DFT results

Q: What does rev-vdW-DF2//r2SCAN+rVV10 give for initially bare NiAl(110), after adsorbing 17.3 S per nm² (0.92 nm² cell) (remark: a rebuilt layer, which a real surface needn't reach; r2SCAN+rVV10 missed its lab check on level shifts; r2SCAN+rVV10's magnetism here may be an artefact)?
A: The E_vac − EF is 5.60 eV and the work-function difference, modified minus unmodified surface is 0.72 eV.

Task: estimate the r2SCAN+rVV10 result for an inhibitor layer of 1-hexyne (bound by BuCCH → C6H9* + ½ H2) on bare Ru(0001) (1.57 nm² cell, 0.6 molecules per nm²).
Answer: work function φ 4.63 eV

Task: estimate the rev-vdW-DF2 result for NH2-covered Ir(211) (in-plane cell area 1.09 nm²) (remark: at best metastable in rev-vdW-DF2).
Answer: surface work function at 14.6 adsorbates/nm² 2.70 eV and mean Bader charge per adsorbate at 14.6 per nm² -0.31 e

Q: What does RPBE//r2SCAN+rVV10 give for Cl-covered RuAl(110) at a coverage of 12.0 Cl atoms/nm², starting from the clean surface (surface area of 1.00 nm² per cell) (remark: a rebuilt layer, which a real surface needn't reach; r2SCAN+rVV10 missed its lab check on level shifts; r2SCAN+rVV10's magnetism here may be an artefact)?
A: The E_vac − EF is 6.47 eV and the work-function difference, modified minus unmodified surface is 1.89 eV.

Q: What does r2SCAN+rVV10 give for TiN(100), initially unterminated, after 2.8 N/nm² were exchanged for 2 O each (surface area of 0.71 nm² per cell) (remark: a rebuilt layer, which a real surface needn't reach)?
A: The E_vac − EF is 5.08 eV and the work-function difference, modified minus unmodified surface is 2.28 eV.

Q: What does RPBE on rescaled PBEsol geometries give for a free-standing 0.63 nm diameter [100] nanowire of Pt (Fm-3m) (8 atoms per repeat) (remark: this method missed its lab check on elements' work functions)?
A: The electron work function is 5.06 eV.

Task: estimate the rev-vdW-DF2 result for atomic Si adlayer on W(110) (in-plane cell area 1.14 nm²) (remark: lies above a mixture of thinner and denser layers in rev-vdW-DF2).
Answer: surface work function at 7.9 adsorbates/nm² 5.11 eV and mean Bader charge per adsorbate at 7.9 per nm² -0.16 e

Task: estimate the rev-vdW-DF2 result for a cod adlayer on Rh(111) (1.57 nm² cell, cod: 1,5-cyclooctadiene) (remark: a forced packing, past saturation).
Answer: surface work function at 3.8 adsorbates/nm² 4.11 eV, mean Bader charge per adsorbate at 3.8 per nm² -0.16 e, surface work function at 4.5 adsorbates/nm² 4.03 eV and mean Bader charge per adsorbate at 4.5 per nm² -0.16 e

Q: What does r2SCAN+rVV10 give for an inhibitor layer of hexamethyldisilazane (bound by SiMe3(NHSiMe3) → SiC3H10N* + SiC3H9*) on clean Mo(110) surface (1.54 nm² slab cell, inhibitor loading 0.7 molecules/nm²)?
A: The work function φ is 3.80 eV.

Q: What does RPBE//r2SCAN+rVV10 give for initially bare Ag(100), after adsorbing 12.0 Cl per nm² (1.33 nm² cell) (remark: a rebuilt layer, which a real surface needn't reach; r2SCAN+rVV10 missed its lab check on level shifts)?
A: The E_vac − EF is 5.42 eV and the work-function difference, modified minus unmodified surface is 1.37 eV.

Q: What does RPBE on rescaled r2SCAN geometries give for a free-standing 1.38 nm thick (111) film of Al (Fm-3m) (6 atomic layers) (remark: this method missed its lab check on elements' work functions)?
A: The electron work function is 3.97 eV.

Task: estimate the rev-vdW-DF2 result for an adlayer of CH3O on the Si-terminated (111) surface of NiSi2 (in-plane cell area 1.15 nm²) (remark: the surface itself rearranges; may be far too high, as forms that rebuild the surface were set aside).
Answer: surface work function at 11.3 adsorbates/nm² 2.89 eV and mean Bader charge per adsorbate at 11.3 per nm² -0.80 e

Q: What does PBEsol on rescaled r2SCAN geometries give for an isolated [110] nanowire with a diameter of 1.32 nm, made of cubic CoSi2 (Fm-3m) (Co14Si27 per period, 41 atoms in total) (remark: this method missed its lab check on elements' work functions)?
A: The electron work function is 4.65 eV.

Q: What does rev-vdW-DF2 give for atomic C adlayer on Si-terminated NbSi2(10-12) (in-plane cell area 1.53 nm²)?
A: The surface work function at 0.7 adsorbates/nm² is 4.89 eV and the mean Bader charge per adsorbate at 0.7 per nm² is -2.29 e.

Task: estimate the PBEsol on rescaled r2SCAN geometries result for an isolated [111] nanowire with a diameter of 0.75 nm, made of cubic Ta (Im-3m) (periodic cell containing 7 atoms) (remark: this method missed its lab check on elements' work functions).
Answer: electron work function 3.86 eV

Q: What does PBEsol on rescaled r2SCAN geometries give for an isolated [110] nanowire with a diameter of 0.95 nm, made of tetragonal MoSi2 (I4/mmm) (Mo8Si16 per period, 24 atoms in total) (remark: this method missed its lab check on elements' work functions; partly reconstructed from the ideal cut)?
A: The electron work function is 4.43 eV.

Q: What does rev-vdW-DF2 give for CHC adlayer/ε-TaN(10-11) (N-terminated) (in-plane cell area 1.12 nm²) (remark: at best metastable in rev-vdW-DF2)?
A: The surface work function at 8.9 adsorbates/nm² is 4.21 eV, the mean Bader charge per adsorbate at 8.9 per nm² is -0.50 e, the surface work function at 10.7 adsorbates/nm² is 3.94 eV and the mean Bader charge per adsorbate at 10.7 per nm² is -0.39 e.

Q: What does r²SCAN give for a freestanding (100) thin film (t = 1.07 nm) of cubic Cu (Fm-3m) (6-layer slab) (remark: this method missed its lab check on elements' work functions)?
A: The electron work function is 4.51 eV.

Q: What does rev-vdW-DF2 give for the SiCl(ads) layer on HfSi(210) (Si-term., b < c < a) (in-plane cell area 1.07 nm²) (remark: lies above a mixture of thinner and denser layers in rev-vdW-DF2)?
A: The surface work function at 5.6 adsorbates/nm² is 5.43 eV and the mean Bader charge per adsorbate at 5.6 per nm² is -0.34 e.

Task: estimate the rev-vdW-DF2 result for the O(ads) layer on Ni/Si-terminated NiSi(010) (unit cell with b < a < c) (in-plane cell area 1.16 nm²) (remark: the surface itself rearranges).
Answer: surface work function at 12.1 adsorbates/nm² 6.32 eV, mean Bader charge per adsorbate at 12.1 per nm² -1.48 e, surface work function at 13.9 adsorbates/nm² 6.48 eV and mean Bader charge per adsorbate at 13.9 per nm² -1.46 e

Q: What does r2SCAN+rVV10 give for Na (single atom) / pristine free-standing graphene (adsorption site, 72-atom periodic sheet)?
A: The Φ (atom side) is 2.46 eV.

Q: What does r2SCAN+rVV10 give for one Cu atom on free-standing graphene with a single C vacancy whose 3 rim atoms are replaced by N (where it lands, in a periodic sheet of 71 atoms)?
A: The Φ (atom side) is 3.93 eV.

Q: What does rev-vdW-DF2 give for an adlayer of acac on Ru/Si-terminated CsCl-type RuSi(110) (1.7 nm² cell, acac: acetylacetonate)?
A: The surface work function at 2.4 adsorbates/nm² is 3.69 eV, the mean Bader charge per adsorbate at 2.4 per nm² is -1.42 e, the surface work function at 2.9 adsorbates/nm² is 3.11 eV, the mean Bader charge per adsorbate at 2.9 per nm² is -1.24 e, the surface work function at 3.5 adsorbates/nm² is 3.36 eV and the mean Bader charge per adsorbate at 3.5 per nm² is -1.27 e.

Task: estimate the PBEsol on rescaled r2SCAN geometries result for a free-standing 0.44 nm thick (0001) film of TaSi2 (P6222) (2 atomic layers) (remark: this method missed its lab check on elements' work functions).
Answer: electron work function 4.47 eV